Formula; Symmetry; System; Method; Remark; Result
AlCu₁₁; P6̄2m, hexagonal; -; HISS; doubtful; N(E) within ~0.4 eV of E_F 0.174 states/eV per atom
AlNi₁₂As₃; P4/mmm, tetragonal; -; r2SCAN; -; N(E) within ~0.4 eV of E_F 0.744 states/eV per atom
GaCuLaMg; F4̄3m, cubic; neutral La antisite on the Mg site (LaMg), 32-atom cell; PBEsol; -; N(E) within ~0.4 eV of E_F 0.495 states/eV per atom
Al₃Y₂S₆; C2, monoclinic; -; TASK; -; N(E) within ~0.4 eV of E_F 0.278 states/eV per atom
PdPt₃Co₄; P4/mmm, tetragonal; Ir-for-Pt substitution (IrPt) (site 1 of 2), 16.7% Ir; vdW-DF2; -; "N(E) within ~0.4 eV of E_F 1.225 states/eV per atom; spin polarisation near the Fermi level -48.90 %; total magnetic moment per cell 17.34 Bohr magnetons; maximum local spin moment 1.828 Bohr magnetons"
Al₃Ru₂; I4/mmm, tetragonal; Si-for-Ru substitution (SiRu), 1 in 10; PBEsol; -; N(E) within ~0.4 eV of E_F 0.315 states/eV per atom
4Hb-TaS₂; -; -; r2SCAN; -; N(E) within ~0.4 eV of E_F 0.507 states/eV per atom
VHf₂Nb₃GeSi₂; Amm2, orthorhombic; -; r2SCAN; -; "N(E) within ~0.4 eV of E_F 0.608 states/eV per atom; energy relative to the composition-weighted average of Nb₃Hf₃GeSi₂ and Nb₃V₃GeSi₂ in their P6̄2m forms 29.24 meV per atom"
Au₈Ir; I4/mmm, tetragonal; Cu-for-Au substitution (CuAu) (next to 11 Au and 1 Ir), 6.25% Cu; r²SCAN+D3(BJ)-ATM+SOC; -; N(E) within ~0.4 eV of E_F 0.524 states/eV per atom
Sn₂MnZr₆; P6̄2m, hexagonal; neutral Mn antisite on the Sn site (MnSn), 27-atom cell; r2SCAN; doubtful: the cells may be in different spin or electronic states, so their differences needn't come from the stated change; "N(E) within ~0.4 eV of E_F 0.955 states/eV per atom; spin polarisation near the Fermi level 1.59 %; total magnetic moment per cell 7.556 Bohr magnetons"
PtNb; P4/mmm, tetragonal; neutral H at an interstitial site (Hᵢ), 32-atom cell; HSE06; -; N(E) within ~0.4 eV of E_F 0.424 states/eV per atom
Ru₂SrBGe₂; P4/mmm, tetragonal; Ba-for-Sr substitution (BaSr), 1 in 4; MS-PBEl; -; N(E) within ~0.4 eV of E_F 0.389 states/eV per atom